DFT results

Task: estimate the the study of a defect (r²SCAN+rVV10, against HSE06's band edges) result for Zr_Al in monoclinic CdAl2SnN4 (Pc, No. 7).
Answer: defect's formation energy in mid-gap, under the growth that favours it 0.14 eV

Q: What does the study of a defect (r²SCAN, against HSE06's band edges) give for Zn on Ga's site in LiCuGa2O4 (P-3m1)?
A: The defect's formation energy in mid-gap, under the growth that favours it is 0.00 eV.

Task: estimate the the study of a defect (r²SCAN, against HSE06's band edges, with one trapped carrier's self-interaction removed) result for Ge_As in tetragonal MgBeSi2As4 (I-4, No. 82).
Answer: defect's formation energy in mid-gap, under the growth that favours it 1.20 eV

Task: estimate the the study of a defect (r²SCAN, against HSE06's band edges, with one trapped carrier's self-interaction removed) result for v_Tl in tetragonal TlLaMo2O8 (I-4, No. 82).
Answer: defect's formation energy in mid-gap, under the growth that favours it 0.13 eV

Task: estimate the the study of a defect (r²SCAN+rVV10, against HSE06's band edges) result for H_i in monoclinic Cs3GeTe3 (C2/c, No. 15).
Answer: defect's formation energy in mid-gap, under the growth that favours it 1.39 eV and formation energy of interstitial H⁺ at the valence-band top 0.44 eV

Task: estimate the the study of a defect (r²SCAN, against HSE06's band edges, with one trapped carrier's self-interaction removed) result for In_Ti in orthorhombic Bi2TiO5 (Cmc21, No. 36).
Answer: defect's formation energy in mid-gap, under the growth that favours it 0.53 eV

Q: What does the study of a defect (r²SCAN, against HSE06's band edges, with one trapped carrier's self-interaction removed) give for Na on Ca's site in Ca4CdO5 (C2/m)?
A: The defect's formation energy in mid-gap, under the growth that favours it is -0.53 eV.

Q: What does the study of a defect (r²SCAN, against HSE06's band edges) give for H_i in orthorhombic ScAl3C3 (Pnma, No. 62)?
A: The defect's formation energy in mid-gap, under the growth that favours it is 0.90 eV.

Task: estimate the the study of a defect (r²SCAN, against HSE06's band edges, with one trapped carrier's self-interaction removed) result for Li_Mg in rhombohedral Mg2SeS (R-3m, No. 166).
Answer: defect's formation energy in mid-gap, under the growth that favours it -0.38 eV

Q: What does the study of a defect (r²SCAN, against HSE06's band edges) give for interstitial H in LaCu3S3 (Pnma)?
A: The defect's formation energy in mid-gap, under the growth that favours it is 1.48 eV.

Q: What does the study of a defect (r²SCAN+rVV10, against HSE06's band edges) give for Ge_As in trigonal B4As3S4 (P-3, No. 147)?
A: The defect's formation energy in mid-gap, under the growth that favours it is 1.03 eV.

Task: estimate the the study of a defect (r²SCAN, against HSE06's band edges) result for Ni on Cu's site in KCuHgHfO4 (P2/m).
Answer: defect's formation energy in mid-gap, under the growth that favours it 1.43 eV